Calculated properties

Crystal; Space group; System; Functional; Distance between Cu and its closest neighboring atom at the core [Å]; q_Löwdin(Cu) at the dislocation core [e]; Lowest-energy site to core center distance [Å]; Excess Voronoi volume of its most stable site in the clean dislocation core [%]
Au; #225; Cu solute substituting for Au at the 60° dislocation with Burgers vector 1/2⟨110⟩, Burgers vector b = 1/2⟨110⟩, ξ = ⟨110⟩, glide on (111), linear defect density of 1 per 8.7 Å; PBEsol; 2.68; 0.35; 3.5; -1.3